First-principles data

orthorhombic CS₂ (carbon disulfide) (space group Pna2₁), at a pressure of 1.5 GPa; rVV10; relative enthalpy ΔH vs. the Pnma polymorph 6.07 meV atom⁻¹